DFT results

LaYTl2Te2S2 (P2/m) by BEEF-vdW (remark: doubtful: the cell and its end members may not have kept one structure) → mixing energy relative to LaYTl2S4 and LaYTl2Te4 in the P2/m structure 75.04 meV per atom